Task: estimate the DD-PBE0 on HSE06 geometries result for chlorine at the oxygen position adjacent to niobium at the zirconium position (Cl_O–Nb_Zr) in baddeleyite (ZrO2) (charge -1, spin 1/2, on the O site with 3 Zr at a mean 2.09 Å, about C1 symmetry, nucleus: Nb with 6 O at 2.12 to 2.34 Å and 1 Cl at 2.39 Å, part of the defect and with the most spin) (remark: transition-metal guests' couplings missed their lab check; much of the isotropic part may be the PAW potential's error; the PAW potential put a test molecule's isotropic part far off; the orbital term is left out, and may be large).
Answer: isotropic ⁹³Nb hyperfine coupling a -285 MHz

Q: What does r2SCAN on HSE06 geometries give for niobium at the hafnium position adjacent to tin at the hafnium position (Nb_Hf–Sn_Hf) in baddeleyite-type HfO2 (charge -2, spin 1/2, about C1 symmetry, nucleus: Nb with 7 O at 1.95 to 2.28 Å, part of the defect and with the most spin) (remark: transition-metal guests' couplings missed their lab check; much of the isotropic part may be the PAW potential's error; the PAW potential put a test molecule's isotropic part far off; the orbital term is left out, and may be large; in a test radical the isotropic part was over 25% off the all-electron value)?
A: The isotropic ⁹³Nb hyperfine coupling a is -288 MHz.

Task: estimate the PBEsol on HSE06 geometries result for niobium at the gallium position (Nb_Ga) in wurtzite GaN (charge +1, spin 1/2, about C1 symmetry, nucleus: Nb with 4 N at 1.98 to 2.05 Å, part of the defect and with the most spin) (remark: transition-metal guests' couplings missed their lab check; much of the isotropic part may be the PAW potential's error; the PAW potential put a test molecule's isotropic part far off; the orbital term is left out, and may be large).
Answer: isotropic ⁹³Nb hyperfine coupling a -91.0 MHz